Calculated properties

Formula; Space group; Theory; Formation energy [eV atom⁻¹]
CsAlP2S7; C2; r2SCAN+rVV10; -0.79
RbAuI2Br; C2/m; r2SCAN+rVV10; -0.82
Ba2ZnHfTe5; Cmc21; r2SCAN+rVV10; -1.36
Ag3Zn2Ga4; P3m1; DFT-r2SCAN; 0.08
Pt3Ag2; R-3m; DFT-r2SCAN; -0.04
Mg2InSb2; P-3m1; r2SCAN+rVV10; -0.29
KCrP2Se5S2; C2; r2SCAN+rVV10; -0.57
Nb2Zn2Al; Cmmm; DFT-r2SCAN; -0.22
SrCaMg2F8; I-4; DFT-r2SCAN; -3.97
HgCdOSe; Pca2_1; DFT-r2SCAN; -0.63
CaPdSeO6; P312; DFT-r2SCAN; -1.30
K4ScPa3Te8; R-3m; r2SCAN+rVV10; -1.23
FePt6Cu; Fm-3m; DFT-r2SCAN; -0.21
Hg3Te3SO12; P-1; r2SCAN+rVV10; -1.02
MgGa5; P-62m; DFT-r2SCAN; 0.07
TaFeNiIr; Pmmm; DFT-r2SCAN; -0.37